Computed values

Task: estimate the PBEsol result for the band of the Si-H stretch of SiH2 bonded to two Si (2 modes per cell) at the reacting site after the step Si2H6(g) → Si2H5* + H* (at the two atoms of one dimer (bare Si and bare Si)) on Si(001)-2×1 surface without adsorbates (2.4 nm² cell) (remark: not checked against measurements; the product may have lower forms).
Answer: surface-normal component of the infrared intensity per cell 34 km/mol

Task: estimate the HSE06 on r2SCAN geometries result for a Zn atom (bonded to 4 O; 3.72 Å from the defect) at interstitial H (charge +1; as a hydroxyl; nearest metals In at 2.5 Å, Ga at 2.5 Å, In at 2.6 Å, Ga at 3.0 Å and Ga at 3.0 Å) in amorphous multicomponent oxide with In, Ga and Zn cations in a mole ratio of 1:2:1 (remark: such values missed their lab check; a learned potential made the glass; includes a lasting rearrangement of the glass).
Answer: ⁶⁷Zn quadrupole coupling constant (C_Q) 12.0 MHz

Task: estimate the PBE0-D3(BJ) on r2SCAN+rVV10 geometries result for the reaction Si-O + HF → Si-F + H-O of one molecule with one Si-O bond in glassy MgSiO3 (lowest found in a search over such bonds) (remark: barely checked against measurements; a learned potential made the glass; probably about 0.2 eV too low, to judge by coupled cluster on molecules; the search is unsure in glasses with a metal; the molecule may have easier ways to react; the attacked bond doesn't fully break).
Answer: transition state energy ETS (referenced to the free gas and pristine glass) -0.18 eV

Q: What does r²SCAN give for an O atom (bonded to 2 In and 1 Zn; to 3 In and 1 Zn without the defect; 2.65 Å from the defect) at an O vacancy (charge +2; the missing O was bonded to 3 In and 1 Zn; nearest metals In at 2.4 Å, In at 2.6 Å, Zn at 2.6 Å, In at 2.7 Å and In at 3.3 Å) in amorphous multicomponent oxide with In, Ga and Zn cations in a mole ratio of 4:1:1 (remark: not checked against measurements; a learned potential made the glass; without the cell's charged background, about 0.2 eV higher per unit of positive charge; with the core hole its sign may differ)?
A: The initial-state contribution to the O 1s binding energy shift from the average over O atoms in the defect-free film is 0.01 eV and the O 1s BE shift (initial state only, same atom, defective minus pristine) is -0.42 eV.

Task: estimate the PBEsol result for Co at the Ru(0001)/O-terminated α-quartz SiO2(0001) coincidence interface (one solute atom per 0.82 nm², matched at 13:4 surface cells, rotated by 13.9°, SiO2 strained by -0.9% and -0.9%) (remark: the same calculation in r2SCAN missed its lab check; an idealized interface, with no sites tried inside the SiO2; the fracture surfaces are metastable; the bare oxygen-rich face may have a lower form).
Answer: Rice-Wang change in cleavage work per impurity atom (negative when embrittling), impurity left on the Ru side of the cleaved interface 0.23 eV

Task: estimate the r2SCAN+rVV10 result for bare AlN(10-10) following fluorine adsorption, 2.2 × 10¹⁴ cm⁻² F added (0.93 nm² cell).
Answer: ΔE_vac vs. the unmodified surface (referenced to the potential deep in the slab) 1.15 eV

Q: What does PBEsol on HSE06 geometries give for a Si monovacancy in 4H-SiC (4H polytype, charge -1, spin 3/2, on the hexagonal site of Si, about C3v symmetry, nucleus: Si with 4 C at 1.88 to 1.89 Å, 4.74 Å from the atom with the most spin, mean of 3 alike)?
A: The local spin population from Voronoi analysis is -0.001 electrons.

Task: estimate the r²SCAN result for an O atom (bonded to 1 In and 3 Zn; 2.93 Å from the defect) at interstitial H (charge -1; as a hydroxyl; nearest metals Zn at 2.3 Å, Zn at 2.4 Å, Zn at 2.4 Å, Zn at 2.5 Å and In at 2.8 Å) in amorphous indium zinc oxide with an atomic In:Zn ratio of 1:5 (remark: not checked against measurements; a learned potential made the glass; it may ionize in a larger cell; metals trap two of the electrons, and in HSE06 such forms are almost never as stable as charge +1; without the cell's charged background, about 0.2 eV higher per unit of positive charge; with the core hole its sign may differ).
Answer: initial-state contribution to the O 1s binding energy shift from the average over O atoms in the defect-free film -0.03 eV and O 1s BE shift (initial state only, same atom, defective minus pristine) -0.23 eV

Task: estimate the B2GP-PLYP-D3(BJ)//ωB97X-D3(BJ) result for the unimolecular decomposition of GeF(OH)(g) to Ge(OH)(g) and F(g) (remark: not checked against measurements).
Answer: bond dissociation energy (BDE) at 0 K 5.65 eV

Task: estimate the B2GP-PLYP-D3(BJ)//ωB97X-D3(BJ) result for the gas-phase dissociative electron attachment e⁻ + SiMeI3 → SiMeI2 + I⁻ (remark: not checked against measurements).
Answer: thermodynamic threshold energy at 0 K 0.13 eV

Q: What does r²SCAN give for S-doped Cu Σ5 (210)[001] symmetric tilt grain boundary (fcc) (substituting for Cu 1.1 Å from the boundary plane, one solute atom per 0.86 nm²) (remark: this method missed its lab check)?
A: The segregation energy from substitutional solution in bulk copper (negative when the solute is bound) is -1.16 eV.

Task: estimate the RPBE//r2SCAN+rVV10 result for the reaction Mg* + 2 Cl* + CF3COOH(g) → Mg vacancy + MgCl(CF3COO)(g) + HCl(g) at a top Mg atom (originally bonded to 5 Cl) on MgCl2 (10-14) surface (1.56 nm² cell) (remark: r2SCAN+rVV10 missed its lab check on which materials etch).
Answer: overall reaction energy, normalized per atom removed 1.84 eV

Task: estimate the HISS result for V_O in a-InGaZnO4 (cooling rate 3 K/ps) (mean over samples) (remark: a learned potential made the glass; not checked against measurements).
Answer: long-range migration barrier from the lowest-energy site, charge state +2 1.79 eV

Q: What does ωB97M-V/SMD//B3LYP-D4 give for the breaking of the In-O bond in [In(OH)3-OSi(OH)3]⁻ (a model cluster for indium silicate) by H3PO4 in aqueous solution (3 further explicit waters, etchant at 1 mol/L, a path on which the metal first binds the new group) (remark: this method missed its lab check; the metal has fewer neighbors than in many solids, so may react far more easily than its film; the metal may hold too few waters; ωB97M-V's barriers on metals are below measured ones; forms with a further bridge, which can be much lower, were left out)?
A: The activation free energy at 25 °C (largest rise from the reactants or any earlier minimum, on or off the pathway) is 38.8 kJ/mol and the per-bond log10 TST rate (rate in s⁻¹) for 1 M etchant at T = 25 °C is 6.0.

Q: What does B3LYP-D4/C-PCM give for the second transition state in the aqueous cleavage of the Si-O bond of Si(CH3)3-OSi(OH)3 (a cluster model of a silylated oxide or low-k film) by HO2⁻ (keeping its O-O bond) (3 further explicit waters, etchant at 1 mol/L, associative path; at this point: Si-O breaks)?
A: The Si-O bond distance (bond to the leaving group) is 2.309 Å and the absolute value of the imaginary frequency is 83 1/cm.

Task: estimate the transition-state theory on ωB97M-V//r2SCAN+rVV10 result for (diethylamino)trimethylsilane adsorbed on a-Al2O3 (7.2 OH/nm²) (1.11 nm² cell, gas at 10 Pa) (remark: not checked against measurements; one patch of a glass that a learned potential made; the slab has a lower form).
Answer: log10 of the equilibrium fractional coverage of the molecular (non-dissociated) precursor state at 250 °C, ignoring its reactions -4.8

Task: estimate the LDA result for charge-compensated La/Si co-doped polar orthorhombic HfO2 (Pca2_1) with La on 6.25% and Si on 3.12% of cation sites and vacancies on 1.56% of O sites (stress-free, one quasi-random Hf29La2SiO63 cell) (remark: a more distorted form of the stress-free polar phase is lower).
Answer: direction-averaged clamped-strain static permittivity 22.5, static dielectric constant along the long a axis at fixed strain 19.3, constant-strain static dielectric constant, b-axis component 24.7 and static dielectric tensor component ε33 at fixed strain, with 3 along the polar axis c 23.4

Q: What does transition-state theory on rev-vdW-DF2//r2SCAN+rVV10 give for the reaction O-[C4H12NSi]* + Hf(NEtMe)4 → O-Hf(NEtMe)3* + [C4H12NSi]NEtMe (Hf(NEtMe)4 = tetrakis(ethylmethylamido)hafnium) at a full inhibitor layer of bis(dimethylamino)dimethylsilane (bound by SiMe2(NMe2)2 + H* → SiC4H12N* + C2H7N; 2.1 per nm²) on a-SiO2 (4.1 OH/nm²) (1.45 nm² cell, gas at 10 Pa) (remark: not checked against measurements; an unconfirmed saddle; one patch of a glass that a learned potential made; the separated products may be too high; the slab has a lower form; with estimated vibrations)?
A: The log10 of the site-normalized net reaction rate in s⁻¹ at 150 °C, with competing channels neglected is -29.5, the log10 of the site-normalized net reaction rate in s⁻¹ at 250 °C, with competing channels neglected is -25.4 and the log10 of the site-normalized net reaction rate in s⁻¹ at 350 °C, with competing channels neglected is -22.5.

Q: What does r²SCAN give for an O atom (bonded to 4 Zn; 2.93 Å from the defect) at an O vacancy holding one H (charge -1; as H on metal; the missing O was bonded to 1 Ga and 2 Zn; nearest metals Ga at 1.5 Å, Zn at 1.7 Å, Zn at 1.8 Å, Zn at 2.7 Å and Ga at 3.3 Å) in amorphous In-Ga-Zn oxide (In:Ga:Zn = 1:3:6) (remark: such values missed their lab check; a learned potential made the glass; metals trap two of the electrons, and in HSE06 such forms are almost never as stable as charge +1)?
A: The NQCC C_Q for ¹⁷O is 2.37 MHz and the ηQ is 0.70.

Q: What does r2SCAN ΔSCF on r2SCAN+rVV10 geometries give for a Cl atom (bonded to 3 Ir of the surface) of the adsorbed product of the step TaCl5 → TaCl4* + Cl* on bare Ir(111) (coverage 0.98 per nm²) (remark: its lab check passed, but had no case like this; the product may have lower forms)?
A: The Fermi-referenced Cl 2p3/2 XPS binding energy calibrated to a single measured peak is 198.72 eV.

Q: What does r²SCAN give for a free-standing (10-10) slab, 0.94 nm thick, of hexagonal Ru (space group P6_3/mmc, no. 194) (8 atomic layers, both faces Ru-terminated and cut 0.78 Å above the next layer, 300 K, current along [0001]) (remark: not checked against measurements; magnetic here, unlike the bulk, perhaps spuriously; functionals differ widely on its moments)?
A: The ballistic conductance per width G/W at -0.2 eV relative to the Fermi level is 13.5 G₀/nm, the ballistic conductance per width G/W at -0.1 eV relative to the Fermi level is 13.4 G₀/nm, the ballistic conductance per width G/W at +0.1 eV relative to the Fermi level is 15.2 G₀/nm and the ballistic conductance per width G/W at +0.2 eV relative to the Fermi level is 16.1 G₀/nm.

Q: What does rev-vdW-DF2 give for an adlayer of atomic Cl on Si-terminated tetragonal WSi2(112) (1.24 nm² cell) (remark: the surface itself rearranges)?
A: The work function Φ at 6.4 nm⁻² is 5.46 eV, the average Bader charge per adsorbate at a coverage of 6.4 nm⁻² is -0.70 e, the work function Φ at 8.0 nm⁻² is 5.82 eV, the average Bader charge per adsorbate at a coverage of 8.0 nm⁻² is -0.70 e, the work function Φ at 9.6 nm⁻² is 5.59 eV and the average Bader charge per adsorbate at a coverage of 9.6 nm⁻² is -0.69 e.

Task: estimate the r²SCAN result for O_i in a-In-Ga-Zn-O (In:Ga:Zn = 1:4:1) (at a site where it rests at charge 0 as a peroxide ion, with O bonded to In at 2.17 Å, In at 2.23 Å, and O bonded to Ga at 1.93 Å, Ga at 2.02 Å) (remark: a learned potential made the glass; not checked against measurements, and a related check on crystals missed; a single hole may be bound too weakly; one site in one model).
Answer: correlation energy U -0.30 eV

Q: What does ωB97X-D3(BJ) give for the SiCl4 + CH3CH(CH3)OH → SiCl3OCH(CH3)2 + HCl TS (protolysis, gas phase) (singlet path)?
A: The Si-Cl distance (breaking bond) is 2.60 Å, the Mayer bond order for the Si-Cl bond being cleaved is 0.51, the H-O distance (breaking bond) is 1.08 Å, the Mayer bond order for the H-O bond being cleaved is 0.59, the incipient Si–O bond distance is 1.74 Å and the Mayer bond index for the forming Si-O bond is 0.89.